Compound & Space group & Method & Result \\
\hline
BiCoTh & F4̄3m & r2SCAN & volume 24 Å3/atom \\
V₃W & Pm3̄n & r2SCAN & K0 219 GPa \\
CrF₆Ga & P312 & r2SCAN+U & heat of formation -3.0 eV per atom \\
O₂₄Te₇W & R3̄ & r2SCAN & volume 12 Å3/atom \\